- NaBaAs in P$\bar{6}$2m: r2SCAN electron effective mass m* 0.26 m0
- BaNiF$_6$ in R$\bar{3}$m: AM05 (remark: doubtful) electron effective mass m* 2.29 m0
- C$_2$H$_{18}$CdN$_2$O$_{12}$S$_2$ in P$\bar{1}$, at 1.5 GPa: HSE06+D3(BJ) electron effective mass m* 0.81 m0
- SrPb$_2$SnTe$_4$ in P4/mmm, [110], [001] shear strain component = +2.25%: HSE06 electron effective mass m* 0.15 m0
- Nb2SnO6 in C2/c: PBEsol (remark: doubtful) electron effective mass m* 1.47 m0
- N$_3$Cl in Cmc2$_1$: vdW-DF electron effective mass m* 1.91 m0
- InBiTa$_2$O$_8$ in I$\bar{4}$, at the lattice parameters of InBiV$_2$O$_8$: HSE06 electron effective mass m* 0.82 m0
- anorpiment (As2S3) in P-1, at 0.5 GPa: PBEsol+D3(BJ) (remark: doubtful: it relaxed to a cell whose proportions differ from the given one's by over 8%) electron effective mass m* 0.43 m0
- Al3GaO4 in C2, +2% biaxial strain in the (001) plane, other dimensions held: LDA (remark: doubtful) electron effective mass m* 0.38 m0
- Cu$_2$ZnBr$_2$I$_2$ in P1: PBEsol electron effective mass m* 0.21 m0
- La3YLu2O9 in P3m1: r2SCAN electron effective mass m* 2.13 m0
- ordered HgSn$_{0.5}$Si$_{0.5}$P$_2$ in Aem2: mTASK electron effective mass m* 0.18 m0